Simulation summary

| Formula | Case | Theory | Remark | E$_{seg}$,FS (solute, bulk Ir substitutional site to Ir fracture surface, negative if bound) [eV] |
|---|---|---|---|---|
| interfacial Ru at coincident Ir(111)/w-AlN(000$\bar{1}$) (N-terminated) | 1 solute per 0.77 nm², 4:3 surface unit cell match, twist angle 30°, AlN strain 1% and 1% | r2SCAN meta-GGA | not checked against measurements; an idealized interface, with no sites tried inside the AlN; the fracture surfaces are metastable | -0.01 |